| Compound | Space group | Functional | Result |
|---|---|---|---|
| CoNiGeSi | Pmc21 | SevenNet-0 (machine-learned potential) | lowest optical phonon frequency at Γ (imaginary shown as negative) 108.3 cm⁻¹ |
| InGaSe$_{2}$ | R3m, rhombohedral | DFT-LDA | lowest optical phonon frequency at Γ (imaginary shown as negative) 45.58 cm⁻¹ |
| Al$_{4}$As$_{3}$F$_{3}$ | Cm, monoclinic | PET-MAD-S 1.6 (machine-learned potential) | lowest optical phonon frequency at Γ (imaginary shown as negative) -31.19 cm⁻¹ |
| GaVC2 | No. 160 | GGA-PBEsol | lowest optical phonon frequency at Γ (imaginary shown as negative) 153.6 cm⁻¹ |
| In$_{3}$Ga$_{2}$As$_{3}$Sb$_{2}$ | R3m, rhombohedral | PET-OMat-S+D3(BJ) (machine-learned potential) | lowest optical phonon frequency at Γ (imaginary shown as negative) 26.43 cm⁻¹ |
| WMoTe$_{4}$ | Cm, monoclinic | rVV10 | lowest optical phonon frequency at Γ (imaginary shown as negative) 68.35 cm⁻¹ |
| ZrTiGe$_{2}$Si$_{2}$ | C2, monoclinic | PET-MAD-S 1.6 (machine-learned potential) | lowest optical phonon frequency at Γ (imaginary shown as negative) 101.2 cm⁻¹ |
| Sc$_{2}$In$_{2}$AlN$_{5}$ | Imm2, orthorhombic | GGA-PBEsol | lowest optical phonon frequency at Γ (imaginary shown as negative) -164.2 cm⁻¹ |
| TiPdSi$_{2}$ | Pmc2$_{1}$, orthorhombic | PET-OMat-S (machine-learned potential) | lowest optical phonon frequency at Γ (imaginary shown as negative) 88.79 cm⁻¹ |
| CoCu2 | I4/mmm | GGA-PBEsol | lowest optical phonon frequency at Γ (imaginary shown as negative) 154.7 cm⁻¹ |
| FeCoNi | I4mm, tetragonal | MEAM (force field) | lowest optical phonon frequency at Γ (imaginary shown as negative) 130.3 cm⁻¹ |
| CdHg$_{4}$Se$_{4}$Te | Imm2, orthorhombic | PET-MAD-S 1.6+D3(BJ) (machine-learned potential) | lowest optical phonon frequency at Γ (imaginary shown as negative) 19.98 cm⁻¹ |
| HfTiN | Cmmm, orthorhombic | PET-OMat-S (machine-learned potential) | lowest optical phonon frequency at Γ (imaginary shown as negative) 71.62 cm⁻¹ |
| CoNi$_{2}$ | P$\bar{3}$m1, trigonal | GGA-PBEsol | lowest optical phonon frequency at Γ (imaginary shown as negative) 125.3 cm⁻¹ |
| GeBiSbTe4 | No. 160 | DFT-LDA | lowest optical phonon frequency at Γ (imaginary shown as negative) 38.07 cm⁻¹ |
| Fe$_{2}$PtNi | Pmmm, orthorhombic | GGA-PBE | lowest optical phonon frequency at Γ (imaginary shown as negative) 115.7 cm⁻¹ |
| MoRuN$_{2}$ | P6$_{3}$/mmc, hexagonal | PET-OMat-S (machine-learned potential) | lowest optical phonon frequency at Γ (imaginary shown as negative) 72.67 cm⁻¹ |
| Ti$_{2}$GaAl | Pmmm, orthorhombic | PET-OMat-S (machine-learned potential) | lowest optical phonon frequency at Γ (imaginary shown as negative) 135.2 cm⁻¹ |
| TaMoC2 | P-6m2 | SevenNet-l3i5 (machine-learned potential) | lowest optical phonon frequency at Γ (imaginary shown as negative) 145.6 cm⁻¹ |
| GaAlS$_{3}$ | Cm, monoclinic | PET-MAD-S 1.6 (machine-learned potential) | lowest optical phonon frequency at Γ (imaginary shown as negative) 73.70 cm⁻¹ |
| GdYN$_{2}$ | P4/mmm, tetragonal | SevenNet-0 (machine-learned potential) | lowest optical phonon frequency at Γ (imaginary shown as negative) 131.7 cm⁻¹ |
| BaRh$_{2}$AsP | I4mm, tetragonal | PET-MAD-S 1.6 (machine-learned potential) | lowest optical phonon frequency at Γ (imaginary shown as negative) 73.86 cm⁻¹ |
| IrRh2Al3 | C2/m | GGA-PBEsol | lowest optical phonon frequency at Γ (imaginary shown as negative) 117.6 cm⁻¹ |
| HfGeN$_{2}$O | Cc, monoclinic | GGA-PBE | lowest optical phonon frequency at Γ (imaginary shown as negative) 99.72 cm⁻¹; average electronic part of the relative permittivity 4.123; orientationally averaged refractive index in the long-wavelength limit 2.030 |